Crystal	Functional	Remark	log10 of the upper limit to the high-pressure-limit rate constant (s⁻¹) at 200 °C	log10 of the upper limit to the high-pressure-limit rate constant (s⁻¹) at 300 °C	log10 of the upper limit to the high-pressure-limit rate constant (s⁻¹) at 400 °C
gas-phase reaction [CdI2]2 → 2 CdI2	a collision-limit estimate on PBE0-D3(BJ)	not checked against measurements	7.1	8.7	9.9